First-principles data

In8PAs3Sb4 (Pmm2) was studied in optPBE-vdW, where its formation energy equals -0.1 eV per atom.
6R-tantalum diselenide was studied in HISS, where its average DOS within approximately ±0.4 eV of the Fermi level equals 0.443 states/eV per atom.